Simulation summary

- AuScS₂ in R3̄m, rhombohedral, start: r²SCAN: G0W0 from r2SCAN minimum direct G0W0 band gap (r2SCAN starting point) 3.46 eV, energy difference between the lowest direct and fundamental quasiparticle gaps (G₀W₀, r²SCAN starting point) 0.89 eV
- NaPrPb in Pnma, orthorhombic: Meep, on r2SCAN wire-grid polarisation extinction ratio for 248 nm light 20.0 dB, WGP transmission T (λ = 248 nm) 46 %
- Rb2Au3Sb4 in Fmmm: r²SCAN net spin moment 0.00 μB/atom
- Mg2SnGeN4 in Pc, temperature: 900, bands: hse06, carriers: electrons, doping: 19: phonons at Γ and the response to a field (r2SCAN) relative permittivity ε_r (static, AMSET input) 9.2, effective polar optical phonon energy ħω_po 86 meV